DFT results

| crystal | space group | method | result |
|---|---|---|---|
| ZnGa2TiN4 | P-42m | DD-r²SCANH with spin-orbit coupling | DD-r²SCANH direct–fundamental gap difference Eg,dir − Eg 0.21 eV |
| CuMnP2S6 | C2 | r²SCAN+rVV10 | volumetric mass density 3.14 g/cm^3; decomposition energy (negative if stable) 26 meV/atom; atomization energy per atom 3.78 eV per atom |